Computed values

An O atom (bonded to 1 Ga and 3 Zn at 1.89 to 2.06 Å) in amorphous phase of InGaZnO4 (3 K/ps quench) (non-defective cell, melt-quench realization 1) was studied in LAK on r2SCAN geometries (remark: such values missed their lab check; a learned potential made the glass; the sign means little, as η is near 1), where its ¹⁷O quadrupolar coupling constant C_Q equals -2.16 MHz. Si grain-boundary diffusion in fcc Cu along the Σ5 (210)[001] symmetric tilt boundary was studied in PBEsol (remark: the same calculation in r2SCAN missed its lab check), where its Si–V pair migration energy along [001] (Cu sites) equals 0.67 eV, its Si–V pair migration energy along [1-20] (Cu sites) equals 0.68 eV, its Si interstitial/interstitialcy migration energy, [001] direction equals 0.63 eV and its Si interstitial/interstitialcy migration energy, [1-20] direction equals 1.19 eV. Sn-for-Ti substitution at the (011) twin interface in TiSi2 with the C54 structure (substituting on the most open Ti site, one solute atom per 1.13 nm², with a the shortest axis and c the longest) was studied in r2SCAN (remark: not checked against measurements), where its E_seg relative to a substitutional site in bulk TiSi2 (negative if bound) equals -0.95 eV. Ethanethiol adsorbed on amorphous Al2O3 surface bearing 7.2 OH groups per nm² (lateral cell area 1.11 nm², under 10 Pa of gas) was studied in transition-state theory on ωB97M-V//r2SCAN+rVV10 (remark: not checked against measurements; one patch of a glass that a learned potential made; the slab has a lower form), where its log10 of the equilibrium fractional coverage by the intact molecule at 250 °C, ignoring reactions equals -5.5.